Ni6ZnP (R-3m) by r²SCAN -> ρλ along the worst axis 10.5 ×10⁻¹⁶ Ω m²
TaRuRhGe (I-4m2) by r²SCAN -> ρλ along the worst axis 59.8 ×10⁻¹⁶ Ω m²
Zr2Co3Cu (P6_3/mmc) by r²SCAN -> ρλ along the worst axis 19.9 ×10⁻¹⁶ Ω m², degree of spin polarization of the current 36 %
Ca2IrCu3Sn4 (P-4m2) by r²SCAN -> ρλ along the worst axis 36.6 ×10⁻¹⁶ Ω m²
CaNi3B2 (P6_422) by r²SCAN -> ρλ along the worst axis 56.1 ×10⁻¹⁶ Ω m²
Ti2RhCu (P4/mmm) by r²SCAN -> ρλ along the worst axis 18.2 ×10⁻¹⁶ Ω m²
La2PtZn7 (P-4m2) by r²SCAN -> ρλ along the worst axis 25.5 ×10⁻¹⁶ Ω m²
Sr2ScZn3Sn4 (P-4m2) by r²SCAN -> ρλ along the worst axis 100 ×10⁻¹⁶ Ω m²
MgAg3Sn2 (Cmcm) by r²SCAN -> ρλ along the worst axis 18.9 ×10⁻¹⁶ Ω m²
Sr2Ag7In12 (P-6) by r²SCAN -> ρλ along the worst axis 27.3 ×10⁻¹⁶ Ω m²
Ni2Pd3Cu3 (Immm) by r²SCAN -> ρλ along the worst axis 13.5 ×10⁻¹⁶ Ω m², degree of spin polarization of the current 37 %
Ta3V8Pt (R3m) by r²SCAN -> ρλ along the worst axis 17.7 ×10⁻¹⁶ Ω m²
NbO2 (P-1) by r²SCAN -> ρλ along the worst axis 147 ×10⁻¹⁶ Ω m²
Fe3NiAs4 (Pm) by r²SCAN -> ρλ along the worst axis 53.7 ×10⁻¹⁶ Ω m², degree of spin polarization of the current 64 %
TaTe3 (P2_1/m) by r²SCAN+rVV10 -> ρλ along the worst axis 522 ×10⁻¹⁶ Ω m²
Ba2Au2Bi3 (C2/m) by r²SCAN+rVV10 -> ρλ along the worst axis 51.3 ×10⁻¹⁶ Ω m²
Ba3Ga2Si4 (C2/m) by r²SCAN -> ρλ along the worst axis 67.2 ×10⁻¹⁶ Ω m²
Li4Tl3Pb (I4/mmm) by r²SCAN -> ρλ along the worst axis 12.2 ×10⁻¹⁶ Ω m²
Ba8Bi5As (I-4) by r²SCAN+rVV10 -> ρλ along the worst axis 46.6 ×10⁻¹⁶ Ω m²
MgAg4Zn2Ga2 (C2/m) by r²SCAN -> ρλ along the worst axis 15.1 ×10⁻¹⁶ Ω m²
Sr2MgAg4Sn3 (P-4m2) by r²SCAN -> ρλ along the worst axis 21.7 ×10⁻¹⁶ Ω m²
V4GeAsN2 (P-6m2) by r²SCAN -> ρλ along the worst axis 24.9 ×10⁻¹⁶ Ω m², degree of spin polarization of the current -31 %
CaY3Pt4 (Pm) by r²SCAN -> ρλ along the worst axis 25.3 ×10⁻¹⁶ Ω m²
V12WSn3 (Pmmm) by r²SCAN -> ρλ along the worst axis 22.7 ×10⁻¹⁶ Ω m²